{"compound": "transition state for the gas-phase protolysis reaction SiH₂I₂ + N₂H₄ → SiHI₂NHNH₂ + H₂", "system": "singlet path", "method": "ωB97X-D3(BJ)", "Si-H distance (breaking bond) [Å]": 1.82, "Si-H Mayer bond order (breaking bond)": 0.50, "H-N distance (breaking bond) [Å]": 1.27, "H-N Mayer bond order (breaking bond)": 0.41, "Si-N distance (forming bond) [Å]": 1.85, "Si-N Mayer bond order (forming bond)": 0.89}